An In atom (neighbours O at 2.19, 2.21, 2.23, 2.28 and 2.30 Å; H at 1.87 Å; nearest metal Ga at 3.14 Å; 1.87 Å from the defect) at interstitial H (charge -1; as H on metal; nearest metals In at 1.9 Å, In at 1.9 Å, Ga at 2.7 Å, Ga at 2.8 Å and Ga at 3.3 Å) in amorphous In-Ga-O with In:Ga = 1:2 was studied in DFT (r2SCAN) (remark: not checked against measurements; a learned potential made the glass; usually not the lowest form at this charge; without the cell's charged background, about 0.2 eV higher per unit of positive charge; with the core hole its sign may differ), where its initial-state In 1s binding-energy shift (relative to its element's mean in the defect-free film) equals 0.47 eV and its initial-state In 1s binding-energy shift (relative to the same atom without the defect) equals 0.21 eV.